According to r2SCAN, an In atom (bonded to 5 O; 3.96 Å from the defect) at an O vacancy (charge +2; the missing O was bonded to 2 In and 1 Zn; nearest metals Zn at 2.0 Å, In at 2.5 Å, In at 2.6 Å, Zn at 2.8 Å and Zn at 3.0 Å) in a-InGaZnO4 cooled at a rate of 270 × 10¹² K/s (remark: such values missed their lab check, which had only other elements; a learned potential made the glass; includes a lasting rearrangement of the glass) has a ¹¹⁵In quadrupolar coupling constant C_Q of -289 MHz and an electric-field-gradient (EFG) asymmetry η of 0.24. According to ωB97M-V/SMD//B3LYP-D4, the first transition state in the aqueous cleavage of the Sn-O bond of Sn(CH3)(OH)2-OSn(OH)2CH3 (a cluster model of a tin-oxo resist) by HF2⁻ (3 further explicit waters, etchant at 1 mol/L, a path on which the metal first binds the new group; at this point: Sn-F forms and H transfer) has a Sn(central)–O(leaving) Wiberg index of 0.66, an intrinsic atomic orbital (IAO) charge on the Sn center of 1.84 e, an IAO partial charge of the leaving oxygen atom of -1.01 e and a Sn-F Wiberg bond order (forming bond) of 0.09. At the r2SCAN+rVV10 level, a free-standing ZrO2 slab (parent phase: antipolar orthorhombic Pbca, orientation: (210), cation layers: 5) (indexed on a 10.1 × 5.3 × 5.1 Å cell, bare) (remark: not checked against measurements; the k-mesh can miss a band edge) shows an IP (surface with the higher vacuum level) of 5.54 eV, an ionization energy of the surface with the lower vacuum level of 5.43 eV, a χ (face with higher E_vac) of 1.97 eV, an electron affinity E_ea of the termination with the lower vacuum energy of 1.87 eV and a theoretical E_gap (counting any surface states) of 3.6 eV. According to r2SCAN, O vacancy in the vicinity of the a-SiO2/a-Al2O3 interface (0.1 Å into the amorphous SiO2 from interface 2, at a site bonded to 1 Al + 1 Si) (remark: one site in one model; a metastable level in HSE06; a nearby site is lower; a lower state of another sort isn't counted; includes a wider rearrangement of the stack; not converged with the cell's size; the same calculation in HSE06 missed its lab check) has an ε(+2/+1) − E_VBM, a-Al2O3 of 1.15 eV.